The (11-20) surface of Ni4 Sn2 Y1 Zn1 in R-3m (slab thickness = 8.4 Å) was studied in SevenNet-0 (machine-learned potential), where its specific surface energy equals 1.04 J m⁻². The (010) surface of Ag2AuGaF6 in C2/m (12.8 Å film) was studied in r2SCAN+D3(BJ)-ATM (remark: doubtful: it includes the strain energy of another functional's geometry), where its specific surface energy equals 0.39 J m⁻².